Simulation summary

m-HfO$_2$(001)/a-SiO$_2$ heterostructure, Hf atom (bonded to 2 H at 1.92 to 2.00 Å and 6 O at 2.09 to 2.57 Å; bonded to the added H; 1.3 Å into the monoclinic HfO2 from the interface) at an O vacancy with added 2 H (charge -2; 1.2 Å into the monoclinic HfO2 from the interface) in a stack by PBEsol ΔSCF on HSE06 geometries (remark: atoms' shifts narrowly missed their lab check; one small model of the interface; the frozen core made Hf's shifts 21% too large in test molecules) -> ΔE$_B$(Hf 4f) relative to the same atom in the defect-free system -2.19 eV, Hf 4f chemical shift due to initial-state effects, relative to the same atom in the defect-free system -1.38 eV, final-state component of the Hf 4f CLS vs. the same atom in the defect-free cell -0.81 eV
monoclinic hafnium(IV) oxide (No. 14), interstitial rhodium, charge +3, atom: Hf with 7 O at 2.03 to 2.29 Å and 1 Rh at 2.59 Å, 2.6 Å from the defect by r2SCAN ΔSCF (remark: such values missed their lab check, which had only other elements; the frozen core may make Hf's shifts 10 to 20% too large) -> Hf 4f core-level shift relative to the perfect crystal 0.51 eV, initial-state component of the hafnium 4f XPS chemical shift, referenced to the defect-free host 0.60 eV, screening contribution to the Hf 4f binding-energy shift with respect to the pristine crystal -0.09 eV